Computed values

Task: estimate the r2SCAN+rVV10 result for the band of the skeletal bend at CH bonded to two C and Ir (mixed with the antisymmetric Ir-C stretch of CH bonded to two C and Ir; the 2nd highest in wavenumber of 4 such; 2 modes per cell) at the reacting site after the step O-H* + Ir(MeCp)(chd) → O-Ir(chd)* + MeCpH (chd = 1,3-cyclohexadiene) on (101) surface of α-cristobalite SiO₂ with 4.9 Q³ silanols/nm² (lateral cell size 1.6 nm²) (remark: not checked against measurements; the product may have lower forms; less sure, as it couples to atoms that were held).
Answer: infrared intensity per cell for polarization perpendicular to the surface 0.2 km/mol